Calculated properties

Compound & System & Theory & Remark & Result \\
\hline
Ru(0001)-p(2×2)-O (θ = 1/4, hcp sites) & C atom (bonded to H, 2 C and Zr; one of 5 alike) of intact adsorbed ZrCp(NMe2)3, coverage 0.99 per nm² & RPBE ΔSCF on r²SCAN+rVV10 geometries & not checked against measurements & core-level C 1s binding-energy shift (relative to C bonded to H, 2 C and Zr in gaseous ZrCp(NMe2)3, after adding the adsorbate-free surface's work function) -0.11 eV \\
amorphous SiO2 surface with OH at an areal density of 4.1 nm⁻² & C atom (in a molecule with no bond to the surface; bonded to 3 H and N; one of 8 alike) of intact adsorbed Sn(NMe2)4, coverage 0.69 per nm² & r²SCAN ΔSCF on r²SCAN+rVV10 geometries & not checked against measurements; one small patch, and a learned potential made the glass; the surface is metastable, as it has a lower form; at best metastable, as a reacted form is lower & C 1s XPS peak shift in binding energy, referenced to the C site bonded to 3 H and N in the gas-phase TDMASn precursor 0.58 eV; initial-state C 1s binding-energy shift vs. C bound to 3 H and N in gas-phase TDMASn 1.04 eV; final-state (screening) part of the C 1s shift (relative to C bonded to 3 H and N in gaseous Sn(NMe2)4) -0.46 eV \\
hydroxylated monoclinic HfO2(-111), with 2.3 terminal OH and 2.3 bridging OH per nm² & C atom (in C9H24HfN3; bonded to 3 H and C; one of 3 alike) of the adsorbed product of the step O-H* + Hf(NEtMe)4 → O-Hf(NEtMe)3* + HNEtMe, coverage 0.76 per nm² & PBEsol ΔSCF on r²SCAN+rVV10 geometries & not checked against measurements; the product may have lower forms & C 1s core-level shift (CLS) relative to the C atom with 3 H and one C as nearest neighbors in the free Hf(NEtMe)4 molecule -0.15 eV \\